Calculations on an O atom (bonded to 2 In and 2 Zn at 1.98 to 2.20 Å) in amorphous InGaZnO4 (a-InGaZnO4) (melt-quench model no. 4, without defects) with r2SCAN with semicore states (remark: such values missed their lab check; a learned potential made the glass) yield an electric quadrupole coupling constant C_Q of the O-17 nucleus of -1.95 MHz.